Calculated properties

crystal	system	method	remark	result
gas-phase reaction Al(CH2CHCH2)Cl2 → AlCl2 + CH2CHCH2	-	r2SCAN+rVV10//PBE0-D3(BJ)	not checked against measurements	reaction enthalpy at 298 K 252.0 kJ/mol
pseudomorphic tantalum on iron (100)	3 monolayers	r2SCAN+rVV10	-	work function 4.89 eV; shortest distance from the first layer to substrate Fe 2.67 Å; Bader charge per atom of the first layer 0.34 e; magnitude of the top layer's Hirshfeld spin moment per atom 0.09 μB; top layer's d-band centre relative to the Fermi level 0.98 eV